First-principles data

Formula; Space group; Method; Remark; Enthalpy of formation [eV/atom]
VMoSe4; P-6m2, No. 187; rVV10; -; -0.61
Ga4TeSeS2; Cm, No. 8; PET-OMat-S+D3(BJ) (machine-learned potential); -; -0.55
HfRh4Zn2Al; P4/mmm; r2SCAN; -; -0.89
KTlS; P3m1, No. 156; LDA; -; -0.78
BeHf; Cmcm; r2SCAN; -; -0.11
WRu3AlGa; I4/mmm, No. 139; HSE06; -; -0.52
KGaTe2; I4/mcm, No. 140; PET-OMAD-S (machine-learned potential); -; -0.67
ordered TaMo1.5W0.5; Cmmm, No. 65; PBEsol; -; -0.16
MgY2GeO6; R-3; HSE06; -; -2.99
MgAl2Te4; R-3m, No. 166; LDA; doubtful: it includes the strain energy of another functional's geometry; -0.51
RbKBaSnI6; R3, No. 146; r2SCAN+SOC; -; -1.57
Sc4Ag4AlGa3; Imm2, No. 44; MACE-MPA-0 (machine-learned potential); -; -0.43